Calculations on ZrTaIrSi2 (F222) with MGGAC yield a density of states N(E) averaged over approximately E_F ± 0.4 eV of 0.806 states/eV per atom. With TM, we obtain for Nb2VS3 (R32) a density of states N(E) averaged over approximately E_F ± 0.4 eV of 0.713 states/eV per atom and a ΔH_mix relative to NbS (P-6m2) and VS (P-6m2) of 19.64 meV per atom. With rVV10, we obtain for Sn4N4At3Br (Fmm2, No. 42) a density of states N(E) averaged over approximately E_F ± 0.4 eV of 0.115 states/eV per atom, a Hill shear modulus of 20.94 GPa, a Hill-averaged Young's modulus of 53.38 GPa and a Poisson's ratio (Hill) of 0.275. Calculations on WIr3O8 (Immm, No. 71) with r²SCAN+D3(BJ)-ATM yield a density of states N(E) averaged over approximately E_F ± 0.4 eV of 0.348 states/eV per atom, a near-E_F spin polarization of 23.88 % and a largest local magnetic moment (spin contribution) of 0.359 μ_B.